First-principles data

When Pd₂Be₁₇ (P6̄m2) is calculated with r2SCAN, the V/N is 8.7 Å3/atom. We ran r2SCAN on Ga₄Ge₃O₁₂ (C2/m) (temperature: 300) and found that its κ_L along the highest-κ direction at 300 K (r2SCAN, BTE) is 25.21 W m⁻¹ K⁻¹, its isotope-pure κ_ph at T = 300 K, averaged over directions (BTE, r2SCAN) is 16.05 W m⁻¹ K⁻¹, its Γ_4ph/Γ_total of heat-carrying phonons at 300 K (r2SCAN, BTE) is 3.4 %, its r2SCAN BTE mean free path Λ_50 at 50% thermal conductivity accumulation at 300 K is 61.2 nm, its κ_lat along the a axis at 300 K from the phonon Boltzmann equation in r2SCAN is 11.79 W m⁻¹ K⁻¹ and its lattice thermal conductivity along the b axis at 300 K (BTE, r2SCAN) is 25.21 W m⁻¹ K⁻¹. When the (023) facet of BaPd₃Sb₄ (Cmcm) is calculated with r2SCAN, the surface energy γ is 0.43 J/m2. We ran r²SCAN, from the optical spectrum on Cu₆ZnGe₂ (P6̄2m) and found that its Drude plasma frequency is 6.59 eV. When Sb₃Se₄ (C2/m) is calculated with G0W0 from r²SCAN, the τ_e at 2 eV (G₀W₀) is 6.4 fs, the G₀W₀ IMFP for 2 eV electrons is 3.4 nm, the G₀W₀ IMFP for 5 eV electrons is 1.9 nm, the quasihole lifetime at 2 eV from one-shot GW is 12.6 fs and the hot-hole inelastic mean free path λ_h at 2 eV from one-shot GW is 5.0 nm. We ran r2SCAN on the (111) surface of Bi2O2(SO4) (C2/c) and found that its surface energy γ is 0.46 J/m2. We ran Boltzmann equation in the hybrid HSE06 on Na2PbNiO4 (C2/c) (temperature: 300) (remark: without scattering by spins) and found that its average κ_L at 300 K (HSE06, BTE) is 3.56 W m⁻¹ K⁻¹, its lowest directional lattice thermal conductivity at 300 K from the Boltzmann transport equation with HSE06 is 2.80 W m⁻¹ K⁻¹ and its κ_L anisotropy (max/min) at 300 K from the HSE06 phonon BTE is 1.72. When Cu₄InB₆Se₆ (R3̄) is calculated with r²SCANh, the calculated band-gap energy is 0.98 eV.